First-principles data

Within r2SCAN, a near-interface O vacancy in a-SiO₂/β-Ga₂O₃(010) (5.3 Å from interface 1 on the β-Ga₂O₃ side, 3-fold Ga-coordinated site) (remark: one site in one model; a metastable level in HSE06; the same calculation in HSE06 missed its lab check) is found to have a charge transition level (CTL) +2/+1 with the β-Ga₂O₃ VBM set to zero of 2.24 eV and a charge transition level (CTL) +1/0 with the β-Ga₂O₃ VBM set to zero of 1.71 eV.